Calculated properties

With r²SCAN, we obtain for an O atom (bonded to 1 In, 1 Ga and 2 Zn; 3.09 Å from the defect) at an O vacancy holding two H (charge 0; as two H on metals; the missing O was bonded to 1 In, 1 Ga and 2 Zn; nearest metals Ga at 1.9 Å, Zn at 2.2 Å, In at 2.4 Å, Zn at 2.5 Å and Ga at 3.5 Å) in amorphous InGaZnO4 (cooled at 3 K/ps) (remark: such values missed their lab check; a learned potential made the glass) a quadrupole coupling C_Q of ¹⁷O of 2.44 MHz and a field-gradient asymmetry η of 0.69.